First-principles data

[r2SCAN] a-InGaZnO4 cooled at a rate of 270 × 10¹² K/s, In atom (bonded to 6 O; 3.59 Å from the defect) at interstitial H (charge -1; as H on metal; nearest metals Ga at 1.6 Å, Ga at 2.3 Å, In at 2.5 Å, Ga at 3.0 Å and Ga at 3.2 Å) (remark: such values missed their lab check, which had only other elements; a learned potential made the glass; usually not the lowest form at this charge): quadrupole coupling C_Q of ¹¹⁵In = -42 MHz, field-gradient asymmetry η = 0.56